{"formula": "Zr4NbCN4", "sg": "R3m", "case": "+3.6% biaxial strain in the (0001) plane, other dimensions held", "xc": "PET-MAD-S 1.6 (machine-learned potential)", "energy relative to the unstrained cell [meV/atom]": 49.30, "mean in-plane stress, positive in tension [GPa]": 17.14}
{"formula": "orthorhombic In2W3O12", "case": "-1.5% isotropic strain within the (001) plane", "xc": "PET-OMAD-S (machine-learned potential)", "energy relative to the unstrained cell [meV/atom]": 1.456, "mean in-plane stress, positive in tension [GPa]": -0.775}
{"formula": "Fe2PdAl2B2", "sg": "Cmmm", "case": "-2.4% isotropic strain within the (001) plane", "xc": "DFT (PBEsol)", "remark": "doubtful", "energy relative to the unstrained cell [meV/atom]": 14.65}
{"formula": "MgSc2N", "sg": "P63/mmc", "case": "-3% biaxial strain in the (0001) plane", "xc": "MACE-MPA-0 (machine-learned potential)", "energy relative to the unstrained cell [meV/atom]": 20.56, "mean in-plane stress, positive in tension [GPa]": -6.355}
{"formula": "CaSn2Te3", "sg": "P-3m1", "case": "-2% isotropic strain within the (0001) plane", "xc": "PET-OMat-S (machine-learned potential)", "energy relative to the unstrained cell [meV/atom]": 4.662, "mean in-plane stress, positive in tension [GPa]": -1.138}
{"formula": "palmierite-type Sr3V2O8", "case": "+1.5% isotropic strain within the (0001) plane", "xc": "DFT (r2SCAN)", "energy relative to the unstrained cell [meV/atom]": 2.335, "mean in-plane stress, positive in tension [GPa]": 1.960}
{"formula": "dimorphite (As4S3)", "case": "+0.5% isotropic strain within the (001) plane", "xc": "SevenNet-0+D3(BJ) (machine-learned potential)", "remark": "doubtful: it relaxed to a cell whose proportions differ from the given one's by over 8%", "energy relative to the unstrained cell [meV/atom]": 0.061, "mean in-plane stress, positive in tension [GPa]": 0.075}
{"formula": "HfPdSi", "sg": "Pnma", "case": "-1.5% biaxial strain in the (001) plane", "xc": "PET-MAD-S 1.6 (machine-learned potential)", "energy relative to the unstrained cell [meV/atom]": 7.128, "mean in-plane stress, positive in tension [GPa]": -4.870}